Computed values

compound & space group & theory & remark & result \\
\hline
MoNb$_2$O$_6$ & P4$_2$/n, #86 & r2SCAN & - & maximum local magnetic moment 1.01 Bohr magnetons; spontaneous magnetization 0.00 T; E(lowest non-FM order) − E(FM) -36 meV per magnetic atom \\
Al$_8$Fe$_4$Nb & I4/mmm, #139 & r2SCAN & the magnetic order is undecided & maximum local magnetic moment 1.87 Bohr magnetons; spontaneous magnetization 0.42 T; absolute DOS spin polarization at E$_F$ 9 %; E(lowest non-FM order) − E(FM) 5.4 meV per magnetic atom \\